DFT results

Compound; Symmetry; Functional; Remark; Highest Γ-point phonon frequency [cm^-1]
Mn2CrSi; P4/mmm; GGA-PBEsol; without LO-TO splitting; 401
IrRh2NiAl4; R-3m; GGA-PBEsol; without LO-TO splitting; 349
HgCaI2; R-3m; WC; "doubtful: it relaxed to a cell whose proportions differ from the given one's by over 8%; without LO-TO splitting"; 231
ZrYB4; P6/mmm; PET-MAD-S 1.6 (machine-learned potential); without LO-TO splitting; 621
Sn2Pd6Sc; P-62m; SevenNet-0 (machine-learned potential); without LO-TO splitting; 214
Al4Co2Rh; R-3m; GGA-PBEsol; without LO-TO splitting; 380
Co3Cu4; Imm2; GGA-PBEsol; without LO-TO splitting; 281
BiBa2KO5; Immm; MACE-MPA-0 (machine-learned potential); without LO-TO splitting; 545
Zn5SSe2Te2; I-4m2; PET-OMAD-S (machine-learned potential); without LO-TO splitting; 275
Sn4Ir4In2Ba; I-42m; MACE-MPA-0 (machine-learned potential); without LO-TO splitting; 210
InRuMg2; P63/mmc; GGA-PBEsol; without LO-TO splitting; 311
Pb2Sn4S3Se3; P2/m; PET-OMat-S (machine-learned potential); without LO-TO splitting; 194
InLa5Se4; I4/m; GGA-PBEsol; without LO-TO splitting; 175
Cu3SbTe4; I-42m; GGA-PBEsol; without LO-TO splitting; 187
Cd2Pb4Se5Te; P-3m1; PET-OMAD-S (machine-learned potential); without LO-TO splitting; 143
CdV2Br6; C2/m; SevenNet-l3i5+D3(BJ) (machine-learned potential); "not the ground state; without LO-TO splitting"; 277
Mn2VAs; Fm-3m; GGA-PBEsol; without LO-TO splitting; 321
Ag3TeSe4; Pmn21; MACE-MPA-0 (machine-learned potential); without LO-TO splitting; 177
Ti5S4; I4/m; GGA-PBEsol; without LO-TO splitting; 387
Al2In2PSb3; Cm; PET-MAD-S 1.6 (machine-learned potential); without LO-TO splitting; 378
Al2Nb3; P4/mbm; GGA-PBEsol; without LO-TO splitting; 476
Sc6N5; C2/m; MACE-MPA-0 (machine-learned potential); without LO-TO splitting; 562
AlTi2HfN; Cmcm; GGA-PBEsol; without LO-TO splitting; 592
Zn8Hf; I4/mmm; GGA-PBEsol; without LO-TO splitting; 194
Zn2CdMgTe4; R3m; PET-OMat-S (machine-learned potential); without LO-TO splitting; 263
Hf4CN; I41md; PET-MAD-S 1.6 (machine-learned potential); without LO-TO splitting; 605
GaPtZrLi; F-43m; PET-OMAD-S+D3(BJ) (machine-learned potential); without LO-TO splitting; 404
MoCoNi2Si5; Imm2; GGA-PBEsol; without LO-TO splitting; 404
TaTi2Sb; P4/mmm; GGA-PBEsol; without LO-TO splitting; 256
Ti4TaFe5; P4/mmm; SevenNet-0 (machine-learned potential); without LO-TO splitting; 292
HfAuAl; P-62m; GGA-PBEsol; without LO-TO splitting; 338
Zn2CuY3; P4/mmm; GGA-PBEsol; without LO-TO splitting; 156